{"compound": "orthorhombic beryllium aluminum oxide (BeAl₂O₄)", "space_group": "Pnma", "method": "r2SCAN meta-GGA", "energy gain upon hole self-trapping [eV]": 0.80, "hole polaron level above the VBM [eV]": 2.49}
{"compound": "rhombohedral PdTe₃", "space_group": "R3̄m", "method": "r2SCAN+rVV10", "mass density [g/cm^3]": 7.84, "ΔE vs. competing phases [meV atom⁻¹]": 58, "E_coh [eV atom⁻¹]": 3.17, "density of states at the Fermi level [per eV per atom]": 0.59}
{"compound": "orthorhombic Cu₂KO₄", "space_group": "Cmmm", "method": "r2SCAN meta-GGA", "ΔHf [eV atom⁻¹]": -0.77}
{"compound": "solid solution of 25 mol% WSe₂ in WS₂, Ta-doped at a level of 10^20.5 cm⁻³, grown under hydrogen (10^−3 bar, 1100 °C, anion share 0.6) and thermally annealed at 775 °C", "method": "r2SCAN", "remark": "hydrogen from H2 or its compound with the anion, whichever gives it the lower chemical potential", "log₁₀ of the free-hole density nh in cm⁻³": 20.50, "dopant chemical potential relative to saturation [eV]": -0.275}
{"compound": "trigonal magnesium bromide chloride (MgBrCl)", "space_group": "P3̄m1", "system": "(0001) surface", "method": "r2SCAN+rVV10", "VBM depth below vacuum [eV]": 7.69}
{"compound": "cubic HfRb₂TeO₆", "space_group": "Fm3̄m", "method": "r2SCAN meta-GGA", "volume per atom [A^3/atom]": 13.3}
{"compound": "tetragonal Au₂Li₂Na", "space_group": "P4/mbm", "method": "r2SCAN meta-GGA", "ΔHf [eV atom⁻¹]": -0.43}
{"compound": "Ca(OH)2", "space_group": "P-3m1", "method": "r2SCAN+rVV10, with polar phonons by Feynman's polaron", "mp* (large electron polaron) [m_e]": 0.848, "phonon-renormalized hole mass (Fröhlich polaron) [m_e]": 10.403}